Calculated properties

monoclinic Ir2CsS4 in Pm, No. 6
functional: r²SCAN+rVV10
net moment: 0.0 μB/atom

triclinic Cu15LaCaSr39O64 in P1, No. 1
functional: r²SCAN+U
density: 5.40 g/cm³

tetragonal Ca6CoFeSe8O24 in I-4, No. 82
functional: r²SCAN+U
remark: the magnetic order is undecided
largest atomic moment: 3.35 μB
magnetisation: 0.13 T
lead of parallel spins over the best other order: 0.0 meV per magnetic atom

TeO3 in R-3c
functional: r²SCAN+rVV10
energy of formation: -1.0 eV/atom
expt.: formation enthalpy = -352 kJ/mol